Simulation summary

At the r2SCAN meta-GGA level, sodium arsenide (NaAs) (space group #14) shows a mean longitudinal polar phonon of 20 meV. At the r2SCAN+rVV10 and r2SCAN level, MgIn2Te2Se2 (space group C2) shows a mean longitudinal polar phonon of 24 meV. At the r2SCAN meta-GGA level, titanium palladium antimonide (Ti₃Pd₄Sb₄) (space group #121) shows a mean longitudinal polar phonon of 29 meV. According to r2SCAN+rVV10 and r2SCAN, potassium copper vanadium sulfide (K₂CuVS₄) (space group #70) has a mean longitudinal polar phonon of 23 meV. According to r2SCAN meta-GGA, Mg₃SSe₂ (space group #71) has a mean longitudinal polar phonon of 41 meV. According to r2SCAN+rVV10 and r2SCAN, BaTe (space group Pm-3m) has a mean longitudinal polar phonon of 17 meV. At the r2SCAN meta-GGA level, B₂S₆SnSr (space group #148) shows a mean longitudinal polar phonon of 23 meV. At the r2SCAN+rVV10 and r2SCAN level, zincblende MgSe shows a mean longitudinal polar phonon of 43 meV. According to r2SCAN+rVV10 and r2SCAN, half-Heusler BiLiMg has a mean longitudinal polar phonon of 32 meV. At the r2SCAN meta-GGA level, yttrium aluminum oxide (Y₃AlO₆) (space group #148) shows a mean longitudinal polar phonon of 79 meV. According to r2SCAN+rVV10 and r2SCAN, rubidium praseodymium telluride (RbPrTe₄) (space group #125) has a mean longitudinal polar phonon of 16 meV. According to r2SCAN meta-GGA, F₂NaNbO₂ (space group #14) has a mean longitudinal polar phonon of 68 meV.